First-principles data

formula & symmetry & functional & result \\
\hline
MoBaO2F4 & P1, No. 1 & HSE06 & theoretical minimum direct band gap 5.23 eV; theoretical Eg^SOC 5.05 eV \\
SnYBaP3 & Cmcm, No. 63 & HSE06 & theoretical minimum direct band gap 0.85 eV; theoretical Eg^SOC 0.65 eV \\
GeAsS3F & C2/m, No. 12 & HSE06+D3 & theoretical minimum direct band gap 3.16 eV; density 3.29 g/cm3 \\
Mg2Sr7Sb2Te6 & P-3m1, No. 164 & HSE06 & theoretical minimum direct band gap 2.51 eV; theoretical Eg^SOC 1.67 eV \\